At the r2SCAN level, V₆InSn (Pm-3) shows an average volume per atom of 15.1 Å3/atom.